{"formula": "gas-phase ligand exchange between WH₃Br₂ and AlH₃ to form WH₄Br and AlH₂Br", "xc": "ωB97X-D3(BJ)", "reaction entropy at 298 K and 1 bar [J/(mol K)]": 19.2, "zero-point contribution to the reaction enthalpy [kJ/mol]": 2.8}
{"formula": "clean (101̄0) surface of InN", "case": "reaction PH3(g) → PH2* + H* (dissociative adsorption; PH2 goes to the N atom and H to the In atom) at two bonded surface atoms (bare In and bare N), surface cell area 1.61 nm²", "xc": "transition-state theory on r2SCAN+rVV10", "remark": "this method missed its lab check on barriers", "log10 of the rate of crossing the barrier in s⁻¹ (from the gas at 1 Torr, per free site, 550 °C)": 4.6, "log10 of the rate of crossing the barrier in s⁻¹ (from the gas at 1 Torr, per free site, 700 °C)": 4.2, "log10 of the rate constant of crossing the barrier in s⁻¹ (from the adsorbed state, 400 °C)": 7.0, "log10 of the rate constant of crossing the barrier in s⁻¹ (from the adsorbed state, 550 °C)": 7.9, "log10 of the rate constant of crossing the barrier in s⁻¹ (from the adsorbed state, 700 °C)": 8.5}
{"formula": "SnS-type Ge₂SSe monolayer, GeS side up and GeSe side down", "case": "in a form that is relaxed from a start with the two planes slid opposite ways, and the metals close together between the chalcogens, on the polar form's lattice", "xc": "LDA", "remark": "not checked against measurements", "energy relative to the polar form [meV per 4-atom cell]": 103.69}
{"formula": "molybdenum disulfide (MoS₂)", "case": "primary knock-on sulfur atom, 2H polytype, bonded to 3 Mo, 150-atom supercell at 0 K, r2SCAN+rVV10 lattice, recoil along [-1 0.24 0.76 0.03], 38° off a bond direction, passing 0.9 Å from the S atom 3.0 Å ahead, single trajectory at 18.8 eV recoil", "xc": "PBEsol on r2SCAN geometries", "remark": "not checked against measurements", "potential energy over the perfect crystal's (at the trajectory's highest frame) [eV]": 13.79}
{"formula": "Re_Ti substitutional defect in amorphous Ti₃₈B₂₅N₃₇", "case": "sample mean, one value per site", "xc": "PBEsol on r2SCAN geometries", "remark": "not checked against measurements; a learned potential made the glass; sites were chosen for an easy hop of the host's atom", "binding energy to a neighbouring Ti vacancy (positive if they attract) [eV]": -0.14}
{"formula": "zircon-type hafnium silicate", "case": "As interstitial defect", "xc": "DD-RSH-CAM", "remark": "a lower state may be missing; the carriers may be the host's own; a charge may not be stable; this method missed its lab check", "transition level above valence band (-3/-5) [eV]": 8.44, "transition level below conduction band (-3/-5) [eV]": 0.45}
{"formula": "free-standing HfO₂ slab (parent phase: monoclinic P21/c, orientation: (1̄11), cation layers: 6)", "case": "with 2 H2O taken up on each face, doped with 1 Al for Hf and 1 interstitial H per 44 Å² cell, dopants in the outermost cation layer", "xc": "PBEsol on r2SCAN+rVV10 geometries", "remark": "the same calculation in r2SCAN+rVV10 missed its lab check", "segregation energy from the film's middle (negative if favorable) [eV per Al]": -0.701}
{"formula": "substitutional Cl on the Si sublattice at the B20 CoSi(001)/Ru(0001) coincidence interface", "case": "interfacial solute density of one atom per 0.96 nm², 5:15 surface cells in coincidence at 11.6°, ruthenium layer strained by 2.5% and -1.4%", "xc": "RPBE", "remark": "the same calculation in r2SCAN missed its lab check; an idealized interface, with no sites tried inside the Ru; the interface was relaxed in a higher electronic state; the host has moments that may be an artifact; the conductor would break within itself first", "Rice-Wang change in the work of separation per solute atom (negative if embrittling) (solute on the CoSi fracture surface) [eV]": -3.42}
{"formula": "gas-phase ion-pair formation e⁻ + Y(NEtMe)2(OH) → Y(NEtMe)2⁺ (rearranged) + OH⁻ + e⁻", "xc": "ωB97M-V//ωB97X-D3(BJ)", "remark": "not checked against measurements", "thermochemical threshold energy at 0 K [eV]": 8.55}
{"formula": "TiO₂ in the amorphous state", "case": "reaction Ti-O + H2S → Ti-SH + H-O of one molecule with one Ti-O bond, for one 1.88 Å Ti–O bond chosen for its low-energy transition state, attacked Ti coordinated by 6 O, leaving O by 3 Ti, Ti–O–Ti angles 94° and 131° to that bond", "xc": "transition-state theory on r2SCAN+rVV10", "remark": "not checked against measurements; a learned potential made the glass; other bonds change too; may be several orders of magnitude too high; the search is unsure in glasses with a metal; the attacked bond doesn't fully break; a higher saddle may lie on the way; no tunnelling or back reaction", "log10 of the rate constant in s⁻¹ (once the molecule is beside the bond, 25 °C)": 5.7}
{"formula": "bare (100) facet of NbN", "case": "removal of one surface atom as Nb(g), surface unit cell of 0.78 nm²", "xc": "r2SCAN+rVV10", "remark": "not checked against measurements; an upper bound", "removal energy (at the easiest site found, with any ligands taken from the surface) [eV]": 8.64}
{"formula": "Si₂₇C₁₈O₄₅H₅₄ model of porous organosilicate glass (SiCOH) with two methyls for every three silicon atoms", "case": "reaction Si-CH3 + CH3OH → Si-OCH3 + CH4 of one molecule with one Si-CH3 bond, for one 1.85 Å Si–C bond selected for low product energy, attacked Si coordinated by 3 O and 1 C, leaving C by 3 H and 1 Si, at 111°, 111° and 112° to the breaking bond", "xc": "r2SCAN+rVV10", "remark": "this method missed its lab check on reaction energies; the glass is a bond-switching model", "reaction energy (from the free gas and the empty glass, with the by-product removed to the gas, negative if favourable) [eV]": -1.30}